DFT results

[SevenNet-0 (machine-learned potential)] cubic In₃BN₄ (space group P4̄3m) (remark: without LO-TO splitting): maximum zone-center phonon frequency (no LO-TO splitting) = 599 cm-1